Simulation summary

According to r²SCAN, K3ReClF6 (P4/mbm) has a mass per unit volume of 3.75 g/cm^3.
According to r2SCAN+U, Mn2 O7 Ti2 (C2/m) has a mass per unit volume of 3.87 g/cm^3.
According to r²SCAN, Ge6 Hf1 Mn4 (Fmm2) has a mass per unit volume of 7.94 g/cm^3.
At the r2SCAN+U level, F6 Ni1 Pd1 (Fm-3m) shows a mass per unit volume of 3.96 g/cm^3.
At the r²SCAN level, RhIn6 (P4/mmm) (remark: elastically unstable) shows a mass per unit volume of 7.84 g/cm^3.
At the r2SCAN+rVV10 level, Au2 Ba1 Te2 (I4_1/amd) shows a mass per unit volume of 7.58 g/cm^3.
According to r²SCAN, Ga1 Mg1 Pt4 Sc2 (R-3m) has a mass per unit volume of 12.2 g/cm^3.
According to r²SCAN, Co2 Sc8 Sn1 (C2/m) (remark: elastically unstable) has a mass per unit volume of 4.19 g/cm^3.
At the r²SCAN level, Pd5 Pt1 Sc4 (C2/m) shows a mass per unit volume of 8.87 g/cm^3.
At the r²SCAN level, Ce5 Ga2 Ge1 (I4/mcm) shows a mass per unit volume of 7.26 g/cm^3.
At the r2SCAN+U level, Am2 Co1 Fe1 O6 (P2_1/c) shows a mass per unit volume of 10.29 g/cm^3 and a ΔE_f with SOC of -2.439 eV/atom.
At the r²SCAN level, LaYMg (Cmcm) shows a mass per unit volume of 4.43 g/cm^3.